Simulation summary

V$_{7}$Ru (#139)
functional: rSCAN
remark: doubtful: it includes the strain energy of another functional's geometry
ΔH$_{f}$: -0.19 eV per atom

ZnAsP (#24)
functional: PET-OMat-S (machine-learned potential)
ΔH$_{f}$: -0.10 eV per atom

Au2GaAsSe4 (I-4)
functional: r2SCAN
ΔH$_{f}$: -0.09 eV per atom

Cs2CuTe2 (C2/m)
functional: OFR2
remark: doubtful: it includes the strain energy of another functional's geometry
ΔH$_{f}$: -0.70 eV per atom

IrNiCu$_{3}$Al$_{5}$ (#8)
functional: PET-OMat-S (machine-learned potential)
ΔH$_{f}$: -0.43 eV per atom

SrCaFeSnO6 (F-43m)
functional: AM05
remark: doubtful: it includes the strain energy of another functional's geometry
ΔH$_{f}$: -2.12 eV per atom

Li2MgSnS4 (I-4)
functional: mBEEF
remark: doubtful: it includes the strain energy of another functional's geometry
ΔH$_{f}$: -1.22 eV per atom

Hf$_{4}$InAl (#65)
functional: RPA@r2SCAN
ΔH$_{f}$: -0.20 eV per atom

CoNi (Pm-3m)
functional: PBEsol
ΔH$_{f}$: 0.17 eV per atom

ZnBi$_{2}$Se$_{4}$ (#160)
functional: r2SCAN+D3(BJ)
ΔH$_{f}$: -0.36 eV per atom

Mo$_{2}$Ir$_{3}$Co$_{3}$ (#6)
functional: PET-OMat-S (machine-learned potential)
ΔH$_{f}$: -0.21 eV per atom

VIr (#221)
functional: r2SCAN
ΔH$_{f}$: -0.38 eV per atom